{"formula": "La2O3", "sg": "P-3m1", "case": "(0001) surface, 5.9 Å film", "xc": "PET-MAD-S 1.6 (machine-learned potential)", "surface energy [J/m²]": 0.83}